low-density amorphous InGaZnO₄ (4.75 g/cm³), In atom (bonded to 4 O and 1 H; to 4 O without the defect; 2.28 Å from the defect) at interstitial H (charge -1; as H on metal; nearest metals Ga at 1.6 Å, In at 2.3 Å, Zn at 2.7 Å, Ga at 3.0 Å and Ga at 3.0 Å) by LAK on r2SCAN geometries (remark: such values missed their lab check, which had only other elements; a learned potential made the glass; usually not the lowest form at this charge; includes a lasting rearrangement of the glass) -> C_Q(¹¹⁵In) 255 MHz